Computed values

Task: estimate the r2SCAN result for Ag migration along the Σ5 (310)[001] symmetric tilt grain boundary in fcc Rh (remark: this method missed its lab check).
Answer: energy difference between substitutional Ag and the most stable state of Ag there 0.00 eV, energy of the Ag–vacancy complex on Rh sites above the most stable Ag configuration there 1.14 eV and energy of the Ag interstitial/interstitialcy relative to the lowest-energy Ag configuration there 1.03 eV